Within GAM, Ir4Sc2Mg2B (space group I4/mmm, #139) (remark: doubtful: it includes the strain energy of another functional's geometry) is found to have a formation enthalpy of -0.42 eV per atom.

Neutral Al on the Pb site (AlPb) (site 2 of 2) in Pb2AlNaO6 (space group R3, #146) (40-atom supercell) was studied in PBEsol, where its cell spin magnetic moment equals 1 μB and its largest local magnetic moment (spin contribution) equals 0.172 μB.

Within r²SCAN, ordered AgCuCdSn0.5Ge0.5Se4 (space group C2, #5) is found to have an enthalpy of mixing ΔH_mix from the I-4 end members AgCuCdGeSe4 and AgCuCdSnSe4 of 2.984 meV/atom.

Within PET-OMAD-S (machine-learned potential), the (10-10) surface of Sc3Rh2In3 (space group P-62m) (19.2 Å film) is found to have a surface energy γ of 1.56 J/m².

ordered Cd0.5Hg0.5Te (space group Pmn2_1, #31) was studied in PBEsol, where its formation enthalpy equals -0.21 eV per atom.

Within PBEsol, the (100) surface of TiTa2Ge2 (space group P4/mbm) (6.7 Å film) is found to have a DOS within ~0.2 eV of EF of 1.104 states/eV per atom.

A Mo dopant on a Zr site (MoZr) in zirconium triselenide (space group P2_1/m, #11) (substituted fraction x = 1/12) was studied in r2SCAN+rVV10, where its unit-cell parameter a equals 5.369 Å, its cell parameter along the b axis equals 3.741 Å, its c-axis length equals 9.473 Å, its average nearest-neighbor distance at the 8-coordinate dopant site equals 2.668 Å and its volumetric strain based on volume per atom equals -2.003 %.

Within PBEsol, a neutral vacant La site (VLa) (8-fold site) in BiSn4La3 (space group I4/mcm, #140) (32-atom supercell) is found to have a DOS within ~0.4 eV of EF of 0.544 states/eV per atom.

Within PBEsol, Ga2MoTa3C2 (11-20) (space group P3m1, #156) (d_slab = 7.7 Å) is found to have a DOS within ~0.2 eV of EF of 0.648 states/eV per atom.

Sc2ZrNiCu2Al2Ga (space group Amm2) was studied in PBEsol, where its mean atomic volume equals 15.8 Å³/atom.

GaPdSc (001) (space group Pnma, #62) (d_slab = 7.5 Å) was studied in HSE06 (remark: doubtful: it includes the strain energy of another functional's geometry), where its surface energy γ equals 1.84 J/m².

A neutral vacant Hf site (VHf) in Fe9Hf2Sc (space group R-3m, #166) (36-atom supercell) was studied in PBEsol (remark: doubtful: it relaxed to a cell whose proportions differ from the given one's by over 8%), where its DOS within ~0.4 eV of EF equals 1.033 states/eV per atom, its spin polarization around the Fermi energy equals -3.87 %, its cell spin magnetic moment equals 39.36 μB and its largest local magnetic moment (spin contribution) equals 1.893 μB.

Within optB88-vdW, TaHfSe2Te2 (space group P2/m, #10) (remark: doubtful: it includes the strain energy of another functional's geometry) is found to have a formation enthalpy of -0.85 eV per atom.

IrPtCuAl (space group F-43m) was studied in PBEsol (remark: doubtful), where its DOS within ~0.4 eV of EF equals 0.418 states/eV per atom.

Within r²SCAN, Rh4Mo (110) (space group I4/m, #87) (d_slab = 4.3 Å) is found to have a surface energy γ of 2.83 J/m².

Within r2SCAN+rVV10, Ni5Pd2Pt (space group Pmm2, #25) is found to have a DOS within ~0.4 eV of EF of 1.131 states/eV per atom, a spin polarization around the Fermi energy of -72.07 % and a largest local magnetic moment (spin contribution) of 0.934 μB.

Within r²SCAN, ZrMgLiNaSe4 (space group P2/m, #10) is found to have a mean atomic volume of 22.0 Å³/atom.

Within DD-RSH-CAM, Sc2TiO5 (space group Cmc21) is found to have a computed largest energy gap near the Fermi level of 6.622 eV and a computed energy gap between occupied and unoccupied states of 6.622 eV.

Within rev-vdW-DF2, Ga substituting for Pt in 1T-PtSe2 (space group P-3m1) (1 in 9) is found to have a DOS within ~0.4 eV of EF of 0.280 states/eV per atom.

Within HSE03, Pt4Au5 (space group I4/mmm) is found to have a DOS within ~0.4 eV of EF of 0.582 states/eV per atom.

Within PBEsol, Cd substituting for Mg (14-fold site) in Mg3Ag4Al (space group I4/mmm) (1 in 15) is found to have a substitution energy of 0.30 eV.

Pt2CoFe (010) (space group Cm, #8) (d_slab = 5.4 Å) was studied in PBEsol, where its nearest-neighbor distance averaged over all atoms equals 2.428 Å, its slab thickness d between the centres of the outermost atoms equals 3.843 Å and its shortest interatomic distance equals 2.373 Å.

Within HSE06, a Zn dopant on a Cd site (ZnCd) in AlCdSbTe (space group R3m, #160) (substituted fraction x = 1/7) (remark: doubtful: it includes the strain energy of another functional's geometry) is found to have a substitution energy of -0.09 eV.

Within PBEsol, Ga3Tl2Mg3 (space group C2/m, #12) is found to have a DOS within ~0.4 eV of EF of 0.381 states/eV per atom.